[r2SCAN] LaRh2P2 (P4/nmm, #129), neutral Rh vacancy (5-fold site), 40-atom cell, μi = μi(pure element): defect formation energy = 2.24 eV
[r2SCAN] SnGe13 (R3m), neutral Ge vacancy (site 12 of 13), 42-atom cell, Sn-rich (remark: doubtful): defect formation energy = 2.61 eV